First-principles data

| crystal | space group | system | functional | remark | result |
|---|---|---|---|---|---|
| monoclinic ZrO2 | - | Mg_Zr-Si_Zr pair, charge -1, spin 1/2, about C1 symmetry, nucleus: Si with 4 O at 1.60 to 1.68 Å, part of the defect, 3.28 Å from the atom with the most spin | DD-PBE0 on HSE06 geometries | this charge is never the stable one | net unpaired spin inside the atomic Voronoi polyhedron -0.001 electrons |
| the gas-phase dissociation Mn(EtCp)(OH) → Mn(EtCp) + OH | - | - | PBE0-D3(BJ)//ωB97X-D3(BJ) | not checked against measurements | bond dissociation energy at 0 K 4.06 eV |
| HfSi2 | Cmcm, No. 63 | N_i-V_Si pair, vacancy on the 4c Si site whose nearest neighbor is Si at 2.58 Å, in a hole beside the vacant site | r2SCAN + defect scattering theory | not checked against measurements | Δρ0,avg/c in the dilute limit 75.0 μΩ cm per at.%; residual resistivity increase per at.% of defects along [100], dilute limit 67.3 μΩ cm per at.%; Δρ0,b/c in the dilute limit 130 μΩ cm per at.%; dilute-limit defect resistivity per at.% for current along c 27.8 μΩ cm per at.% |
| orthorhombic Hf0.5Zr0.5O2 between TiN(111) electrodes with 5.6 more O per nm² | - | added F atom (bonded to 3 Hf at 2.14 to 2.65 Å and 1 Ti at 2.56 Å; 2.4 Å into the orthorhombic Hf0.5Zr0.5O2 from the electrode's outer plane that the polarization points towards) at interstitial F (2.4 Å into the orthorhombic Hf0.5Zr0.5O2 from the electrode's outer plane that the polarization points towards) in a stack | r2SCAN meta-GGA | one small model of the interface; the oxide has a head-to-head domain wall | ground-state QTAIM charge of F -0.80 e; electron gain Δn at the core-hole site (bands within ~1 eV of EF) 0.00 |
| dissociation of adsorbed SiF3N(CH3)2 into adsorbed SiF2N(CH3)2 and F on Ni/Si-terminated NiSi(010) (b < a < c setting) | - | - | RPBE//rev-vdW-DF2 | the reactant is unbound in this method, so this means little | ETS − EIS, with the adsorbed reactant as initial state 0.59 eV |
| the reaction AlCl* → Al* + Cl* on Al/Rh-terminated RhAl(110) precovered with 8.9 O per nm² | - | 1.01 nm² cell | harmonic transition-state theory on optB88-vdW//rev-vdW-DF2 | the same calculation in rev-vdW-DF2 missed its lab check on clean surfaces' barriers; the surface itself rearranges; the saddle has no imaginary mode on a rigid slab; the layer rearranges into a higher form than its reference, and a lower one may exist; may include a further rebuilding of the surface | log10 of the backward rate constant in site⁻¹ s⁻¹ at 300 °C and unit coverages 4.2 |
| hydroxylated wurtzite ZnO(0001), with 5.6 bridging OH per nm² | - | Zn atom (in HOZn; bonded to O, and to 2 O of the surface) of the adsorbed product of the step O-ZnMe* + H2O → O-Zn(OH)* + CH4 (earlier: ZnMe2 binds at O-H and loses Me as CH4), coverage 0.92 per nm² | PBEsol ΔSCF on r2SCAN+rVV10 geometries | its lab check passed, but had no case like this; the slab has an unscreened polarization field; the slab's own field lowers the top's lines by roughly 0.2 eV against the substrate's; its calibration, in a metal, may not carry over; the product may have lower forms | Zn 2p3/2 binding energy (referenced to the vacuum level of the adsorbate-free surface, calibrated to one measured line) 1025.05 eV |
| gas-phase dissociative electron attachment e⁻ + Mg(NH2)(NHtBu) → Mg(NH2)⁻ + NHtBu | - | - | ωB97M-V//ωB97X-D3(BJ) | not checked against measurements | thermodynamic energy threshold E_thr at 0 K 2.32 eV |